DFT results

Within r2SCAN+rVV10, IrKS<sub>2</sub> (R-3m) is found to have a mass density of 6.24 g/cm3 and a cohesive energy E<sub>c</sub> of 4.55 eV atom⁻¹.
tungsten(V) oxytrichloride (Imm2) was studied in r2SCAN+rVV10, where its mass density equals 4.54 g/cm3, its decomposition energy (negative if stable) equals 6 meV/atom and its cohesive energy E<sub>c</sub> equals 4.51 eV atom⁻¹.
full-Heusler TlNa<sub>2</sub>Sb was studied in r2SCAN+rVV10, where its cell volume per atom equals 26.2 Å³/atom.
CuTiLi<sub>2</sub> (P4/nmm) was studied in r²SCAN, where its transport spin polarization (negative if minority spins dominate) equals 0.0 %, its smallest unscreened plasma frequency for any polarisation direction equals 2.37 eV, its max. eigenvalue of the ω<sub>p</sub> tensor equals 3.22 eV, its product of bulk resistivity and electron mean free path equals 20.5 10⁻¹⁶ Ω m², its ρ × λ (best axis) equals 17.7 10⁻¹⁶ Ω m² and its ρλ along the worst axis equals 30.3 10⁻¹⁶ Ω m².